| compound | system | method | remark | result |
|---|---|---|---|---|
| amorphous InGaZnO4 (cooled at 3 K/ps) | Ga atom (bonded to 4 O; 2.47 Å from the defect) at an O vacancy holding one H (charge -1; as H on metal; the missing O was bonded to 3 In; nearest metals In at 1.9 Å, In at 1.9 Å, In at 2.0 Å, Zn at 2.9 Å and Ga at 3.5 Å) | HSE06 on r2SCAN geometries | such values missed their lab check; a learned potential made the glass; metals trap two of the electrons, and in HSE06 such forms are almost never as stable as charge +1; includes a lasting rearrangement of the glass | ⁷¹Ga quadrupolar coupling constant C_Q 27.8 MHz |
| amorphous Ga₂O₃ | Ga atom (with a share of the trapped electrons; neighbours O at 1.87 and 1.94 Å; nearest metal Ga at 2.49 Å; 3.2 Å from the defect) at interstitial H (charge -1; as a hydroxyl; nearest metals Ga at 2.4 Å, Ga at 2.4 Å, Ga at 2.8 Å, Ga at 3.2 Å and Ga at 3.4 Å) | HSE06 on r2SCAN geometries | such values missed their lab check; a learned potential made the glass; metals trap two of the electrons, and in HSE06 such forms are almost never as stable as charge +1; includes a lasting rearrangement of the glass | ⁷¹Ga quadrupolar coupling constant C_Q 47.7 MHz; asymmetry parameter η of the electric field gradient tensor 0.89 |
| amorphous Ga-Zn-O with Ga:Zn = 5:1 | Ga atom (bonded to 4 O at 1.82 to 1.89 Å), defect-free, melt-quenched sample 2 | LAK on r2SCAN geometries | such values missed their lab check; a learned potential made the glass; the sign means little, as η is near 1 | ⁷¹Ga quadrupolar coupling constant C_Q -9.0 MHz |